DFT results

| Compound | Symmetry | System | Method | Remark | Result |
|---|---|---|---|---|---|
| alpha-quartz SiO2 | P3221 | As on Si's site next to Zr on Si's site, charge +1 | DFT (r2SCAN) | - | Bader charge of Si (one atom 4.3 Å from the defect's centre) 3.22 e; Bader charge of Si (one atom 4.6 Å from the defect's centre) 3.23 e; Bader charge of O (one atom 5.0 Å from the defect's centre) -1.62 e |
| amorphous In-Ga-Zn-O (In:Ga:Zn = 2:1:1) | - | random atom, no defects introduced | r2SCAN ΔSCF | not checked against measurements; a learned potential made the glass | core-level O 1s binding-energy shift (relative to its element's mean in the defect-free film, mean over 56 sites) -0.03 eV; core-level O 1s binding-energy shift (relative to its element's mean in the defect-free film, lowest of 56 sites) -0.74 eV; core-level O 1s binding-energy shift (relative to its element's mean in the defect-free film, highest of 56 sites) 0.54 eV; scatter (1σ) of the core-level O 1s binding-energy shift (over 56 sites) 0.34 eV; core-level O 1s binding-energy shift (relative to its element's mean in the defect-free film, mean over the 7 sites where it's bonded to 2 In and 1 Ga) -0.18 eV; core-level O 1s binding-energy shift (relative to its element's mean in the defect-free film, mean over the 8 sites where it's bonded to 2 In, 1 Ga and 1 Zn) 0.07 eV |